| Compound | Symmetry | Method | Remark | Result |
|---|---|---|---|---|
| SrCaCu4As4 | P4mm | r²SCAN | - | heat of formation -0.6 eV per atom |
| Cu2GaBSe4 | I-4 | r²SCAN | - | density 5.63 g/cm^3; energy above the convex hull of competing phases 36 meV/atom; E_coh 3.74 eV per atom |
| NaCu4S4 | P-3m1 | r²SCAN | - | highest Γ-point phonon frequency without LO–TO splitting 441 1/cm; minimum optical vibrational frequency 32 1/cm; ν(Na) for oscillation in unison with its own images 149 1/cm |
| K2In2SiS4 | P21 | r²SCAN with independent particles and HSE06's gap | - | ion-clamped dielectric constant within the independent-particle approximation (IPA) 5.36; spread in the absorption edge across light polarizations 0.22 eV; photovoltaic efficiency limit for an absorber thickness of 500 nm 11.7 %; abs. coeff. (589 nm) 0.00 per μm |
| Tl2FeIF4 | P4/mmm | r²SCAN | or more | heaviest principal electron mass 50 m₀; hole effective mass in the heaviest direction 50 m₀ |
| LuMgCo2B8 | Amm2 | PBEsol, quasi-harmonic to first order | - | orientationally averaged linear TEC α at T = 300 K (GGA-PBEsol) 7.0 ppm/°C; linear thermal expansivity α averaged from 300 K to 1000 K using the PBEsol functional 9.1 ppm/°C; PBEsol Grüneisen parameter γ at 300 K 1.41; PBEsol thermal pressure coefficient at 300 K 4.39 MPa/K |
| KCdSb | P63/mmc | r²SCAN+rVV10 with independent particles and HSE06's gap, where absorption reaches 1 per μm | - | E(α = 1 μm⁻¹) 0.85 eV |
| CuAu2TaSe4 | P-42m | GGA-PBE | - | heat of formation -0.4 eV per atom |